Within AM05, Ni8Ga in I4/mmm is found to have a density of states within about 0.2 eV of the Fermi level of 1.458 states/eV per atom, a spin polarisation near the Fermi level of -59.66 % and a largest spin moment on one atom of 0.426 μB. Nb₃Ta₂W₃ in Immm was studied in r2SCAN meta-GGA, where its density of states within about 0.2 eV of the Fermi level equals 0.814 states/eV per atom, its shear modulus (Hill average) equals 65.84 GPa, its Young's modulus (Hill average) equals 180.1 GPa, its Poisson's ratio (Hill average) equals 0.368, its longitudinal speed of sound in a polycrystal equals 4.665 km/s and its transverse speed of sound in a polycrystal equals 2.134 km/s.